* tetragonal AlBN2 (P-4m2, tetragonal), applied [100]–[001] shear of +1.2%: GW (G0W0@PBE) computed direct band gap 4.516 eV
* orthorhombic ordered Ge0.5Si0.5O2 (Cmmm, orthorhombic), uniaxial [001] strain of -2.4%: HSE06@PBE computed direct band gap 5.316 eV
* rhombohedral ordered ZnSe0.5Te0.5 (R3m, rhombohedral): HSE06 computed direct band gap 1.581 eV; vs observed: ZnSe0.5Te0.5 (alloy, F-43m): band gap = 2.12 eV
* orthorhombic Ge5Si (Imm2, orthorhombic), +1.5% (001) biaxial strain, out-of-plane dimension fixed: LDA computed direct band gap 0.495 eV
* rhombohedral Li2TaNbO6 (R3, rhombohedral): LDA computed direct band gap 3.478 eV
* Cd4S3Se (P3m1): GW (G0W0@PBEsol) computed direct band gap 1.407 eV
* cubic Na3CaBiSe4 (P-43m, cubic): PBEsol computed direct band gap 1.953 eV
* monoclinic ScYAl2N4 (Pm, monoclinic): HSE06 computed direct band gap 3.820 eV
* NbVO5 (Cm), -1.6% biaxial strain in the (001) plane: HSEsol computed direct band gap 3.524 eV
* trigonal K2Sb2ZrS6 (P-3, trigonal): PBE computed direct band gap 1.579 eV
* K3PCl6 (Fm-3m): HSE06 computed direct band gap 3.849 eV
* trigonal Hf2ZrS6 (P-3m1, trigonal): GW (G0W0@PBE) computed direct band gap 2.563 eV
* tetragonal YAlO3 (yttrium orthoaluminate) (I4/mcm, tetragonal): LDA (VWN) computed direct band gap 3.599 eV
* hexagonal AlB3N4 (P-6m2, hexagonal): HSE06 computed direct band gap 4.355 eV
* 1T-HfS2 (P-3m1): HSE06@PBE computed direct band gap 2.783 eV
* rhombohedral Ga5BiAl2O12 (R3, rhombohedral): HSE06@PBE computed direct band gap 3.875 eV
* hexagonal SiAs2O7 (P63/m, hexagonal): HSE06@PBE computed direct band gap 5.116 eV
* rhombohedral AuCu3O2 (R-3m, rhombohedral), at p = 2.5 GPa: WC computed direct band gap 0.572 eV
* InS (indium monosulfide), freestanding sheet, under an in-plane biaxial strain of -0.75%: PBE0@PBE computed direct band gap 3.708 eV
* Ba6GeN2Te (P-6m2): PBE computed direct band gap 0.392 eV
* Mo4SSe3Te4 (Pm), -1.6% uniaxial strain along [010]: r2SCAN+rVV10 computed direct band gap 1.107 eV
* trigonal Cd2HgS2Se (P3m1, trigonal), +1.6% (0001) biaxial strain, out-of-plane dimension fixed: HSE06 computed direct band gap 0.823 eV
* tetragonal ordered Hf0.5Ti0.5O2 (P-4m2, tetragonal), at p = 20 GPa: GLLB-SC computed direct band gap 4.536 eV
* wurtzite gallium arsenide (P63mc, hexagonal), biaxially strained by -0.75% in the (0001) plane: RPBE (remark: doubtful: the gap is so narrow that the bands may be crossed or inverted) computed direct band gap 0.139 eV; vs observed: unstrained GaAs (sphalerite, F-43m): band gap = 1.43 eV (at Γ)